DFT results

Formula	Symmetry	System	Method	Remark	Result
monoclinic W₃TeS₅	Cm	-	rev-vdW-DF2	-	calculated VBM–CBM gap 0.81 eV
trigonal SnGe₂	P3m1	V_Ge (q = 0) (next to 4 Ge), 24-atom cell	SCAN	-	electronic DOS in a window of about ±0.4 eV centered on the Fermi energy 0.234 states/eV per atom
orthorhombic NbWMo (001) surface	Cmcm	6.8 Å film	PBE	-	WF 4.62 eV
triclinic TiSnSiO₆	P1	-	rigid-ion Morse (force field)	doubtful: the cell and its end members may not have kept one structure	TiSi₂O₆–TiSn₂O₆ mixing energy (C2 endmembers as reference) 118.0 meV atom⁻¹
Zr4CN3	C2/m	-	revTPSS	-	calculated VBM–CBM gap 0.00 eV
Ti₂Te₂P	-	freestanding sheet	PBEsol	-	WF 4.97 eV
orthorhombic ordered TiGa₀.₂₅Al₀.₇₅	Pmmm	Nb_Ti, 1 in 16	r2SCAN	-	ΔE_sub 0.14 eV
rhombohedral In₂Ga₂PSb₃	R3m	S_Sb (next to 4 Ga), 8.33% S	PBEsol	-	electronic DOS in a window of about ±0.4 eV centered on the Fermi energy 0.115 states/eV per atom
monoclinic Al₆SbAs₄P	Cm	-	PBEsol	-	mean atomic volume 23.4 Å³/atom
rock-salt zirconium(III) nitride	Fm3̄m	-	rVV10	-	electronic DOS in a window of about ±0.2 eV centered on the Fermi energy 0.340 states/eV per atom; mean magnitude of the group velocity on the Fermi surface 9.986 10⁵ m/s
monoclinic W₂MoS₄Se₂	Cm	V_Se (q = 0) (next to 1 Mo and 2 W), 27-atom cell, from the pure elements	LDA	doubtful: it includes the strain energy of another functional's geometry	E_form 2.93 eV
tetragonal TiCuAl₄ (100) surface	P4/nmm	8.1 Å film	PBE	-	E_surf 0.58 J/m^2
trigonal AgCuBr₂	P3m1	-	PBEsol	doubtful: it includes the strain energy of another functional's geometry	E_form -0.32 eV/atom
B20 ruthenium monosilicide	-	Al_Si, 1 in 16	PBEsol	-	a-axis lattice constant 4.693 Å; mean dopant-site bond length (CN = 13) 2.708 Å; relative change in volume per atom 0.311 %
C15 ScIr₂	-	-	LAK	-	electronic DOS in a window of about ±0.4 eV centered on the Fermi energy 0.689 states/eV per atom
Si3Ge3N8	Pm	C substituting for N (site 5 of 8), 12.5% C	r2SCAN	-	total magnetic moment per cell 1 μB; largest local spin magnetic moment μ_spin 0.244 μB
rhombohedral SnBiInTe₄	R3m	freestanding sheet, 2 layers	rev-vdW-DF2	-	cleavage energy Ecl 0.35 J/m^2
orthorhombic Cu₃RhCo₂Al₆	Cmmm	-	WC	-	electronic DOS in a window of about ±0.4 eV centered on the Fermi energy 0.463 states/eV per atom
monoclinic CdZnSeTe	Cm	Zn_Cd (q = 0), under +2.25% of biaxial strain in the (11-20) plane (on the ordered crystal's own axes), 32-atom cell, from the pure elements	PBE	-	E_form 0.06 eV
tetragonal YSc₂InN₄	P4/mmm	O_N (next to 2 In and 4 Sc), 1 in 16	vdW-DF-cx	doubtful	total magnetic moment per cell 0.185 μB; largest local spin magnetic moment μ_spin 0.018 μB
wurtzite mercury(II) selenide (112̄0) surface	P6₃mc	4.3 Å film	PBEsol	-	E_surf 0.14 J/m^2
cubic Mg₃Cu₃As₄	P4̄3m	Mgᵢ (q = 0), 40-atom cell, from the pure elements	PET-MAD-S 1.6 (machine-learned potential)	-	E_form -1.62 eV
elemental rhodium (111) surface	-	6.5 Å film	PBEsol	-	density of states at the Fermi level 1.488 states/eV per atom
trigonal Al₄PAs₂Sb (112̄0) surface	P3m1	6.1 Å film	r2SCAN	-	avg. NN distance rNN 2.420 Å; vertical distance between the film's topmost and bottommost nuclei 4.927 Å; closest atom–atom distance 2.297 Å
B1 rubidium bromide (110) surface	-	9.9 Å film	LDA	-	CBM depth below vacuum 2.10 eV
monoclinic Au₉HgSn₂ (100) surface	C2	8.7 Å film	PBE	-	WF 4.47 eV
η-TiNi3	P63/mmc	(0001) surface, 18.7 Å film	PBE	-	E_surf 2.09 J/m^2
tetragonal plumbous bromide (100) surface	P4₂/mnm	17.6 Å film	HSE06@PBE	doubtful: the step to a band edge, which was taken from another method's bands, may not hold here	CBM depth below vacuum 3.74 eV
Hf2TiCN2	P-3m1	Sn substituting for Ti, 1 in 4	PBE	-	electronic DOS in a window of about ±0.4 eV centered on the Fermi energy 0.361 states/eV per atom
rhombohedral Sc₃In₂GaN₆	R3	-	MACE-MPA-0 (machine-learned potential)	-	bulk modulus B 116 GPa
MnS	R-3m	neutral H interstitial, 28-atom cell, Mn-rich	SevenNet-l3i5 (machine-learned potential)	-	E_form 1.23 eV
tetragonal PdAu	P4/nmm	-	PBE	-	a-axis lattice constant 2.870 Å; c 8.070 Å; crystallographic density Dx 15.16 g/cm³; avg. NN distance rNN 2.822 Å; closest atom–atom distance 2.788 Å